DFT results

## wurtzite AlN, Mn atom occupying an Al lattice site, charge 0, spin 2, about C3v symmetry, nucleus: Al with 4 N at 1.86 to 1.90 Å, 3.13 Å from the atom with the most spin, mean of 6 alike
r²SCAN on HSE06 geometries results
²⁷Al CQ: 2.28 MHz
site spin magnetisation (Voronoi-cell integration): 0.013 electrons

## sapphire (Al2O3), Y atom occupying an Al lattice site complexed with an O self-interstitial, charge +1, spin 1/2, about C1 symmetry, nucleus: Al with 6 O at 1.77 to 1.96 Å, 1.79 Å from the atom with the most spin
DD-PBE0 on HSE06 geometries results
²⁷Al CQ: -9.31 MHz
site spin magnetisation (Voronoi-cell integration): -0.004 electrons